Computed values

RPBE//rev-vdW-DF2 run on SiH4* + Br* -> SiH3* + HBr* on Mo/Si-terminated tetragonal MoSi2 (110) (remark: not checked against measurements) finished: energy of reaction with all species adsorbed separately = 1.20 eV
rev-vdW-DF2//r²SCAN+rVV10 run on rutile-structured GeO2 (110) surface without adsorbates, etch step (*O)GeCl4 → the surface without it + GeCl4(g) (GeCl4 leaving; once the site has reacted with 4 HCl), periodic slab with a lateral area of 1.07 nm² (remark: not checked against measurements; sensitive to the slab's thickness) finished: rxn energy (to sep. products) = 0.18 eV
optB88-vdW//rev-vdW-DF2 run on reaction C2H4* → 2 CH2* on Al/Cu-terminated η2-CuAl(001) (axes b < c < a) (remark: not checked against measurements) finished: energy of reaction with all species adsorbed separately = 0.26 eV
optB88-vdW//rev-vdW-DF2 run on the reaction CH3CHCH2* → CH3CHCH* + H* on Sc/Si-terminated ScSi(010) (axes c < a < b) (remark: not checked against measurements) finished: energy of reaction with all species adsorbed separately = -0.06 eV
optB88-vdW//rev-vdW-DF2 run on surface reaction CH3OH_ads → CH2OH_ads + H_ads on Ir(111) with 3.9 × 10¹⁴ cm⁻² of preadsorbed CO, simulation cell of 1.03 nm² in the surface plane (remark: not checked against measurements) finished: energy of reaction with all species adsorbed separately = 0.03 eV
RPBE//rev-vdW-DF2 run on the reaction MoO2Br* → MoOBr* + O* on Si-terminated Mo5Si3(110) (remark: this method puts whole depositions too far uphill) finished: energy of reaction with all species adsorbed separately = -0.35 eV
rev-vdW-DF2 run on the reaction NiCp(NO)* + H* → Ni(NO)* + CpH* on Al-terminated Ni2Al3(10-11) (remark: this method puts whole depositions too far uphill; a ligand is bound by another atom than usual) finished: energy of reaction with all species adsorbed separately = -0.46 eV
r²SCAN+rVV10//rev-vdW-DF2 run on SiH4* → SiH3* + H* on Mo(321) precovered with 10.8 F/nm², simulation cell of 1.11 nm² in the surface plane (remark: not checked against measurements; the layer rearranges into a higher form than its reference, and a lower one may exist; an adsorbed state may be short-lived; it may split as it lands) finished: energy of reaction with all species adsorbed separately = -0.33 eV
optB88-vdW//rev-vdW-DF2 run on surface reaction Mo(NH3)P(ads) → MoP(ads) + NH3(ads) on Mo/N-terminated β-Mo2N(001) (remark: this method puts whole depositions too far uphill; the program warned about an electronic state) finished: energy of reaction with all species adsorbed separately = 0.17 eV
r²SCAN+rVV10//rev-vdW-DF2 run on reaction Ti(N(CH3)2)4* → Ti(CH3NCH2)(N(CH3)2)3* + H* on Si/Ti-terminated Ti5Si3(0001) (remark: this method puts whole depositions too far uphill; run without spin, with rev-vdW-DF2's change with spin added; the program warned about an electronic state) finished: energy of reaction with all species adsorbed separately = -1.13 eV
optB88-vdW//rev-vdW-DF2 run on the reaction HfF4* + SiCl3* → HfF3* + SiCl3F* on Si-terminated HfSi(210) (axes b < c < a) (remark: this method puts whole depositions too far uphill) finished: energy of reaction with all species adsorbed separately = 2.24 eV
rev-vdW-DF2 run on the reaction SiH3CH3* → SiH2CH3* + H* on Ni/Si-terminated NiSi(111) precovered with 0.6 iPr-dad per nm², 1.54 nm² cell, iPr-dad: 1,4-diisopropyl-1,4-diazabutadiene (remark: not checked against measurements; an adsorbed state may be short-lived) finished: energy of reaction with all species adsorbed separately = -1.22 eV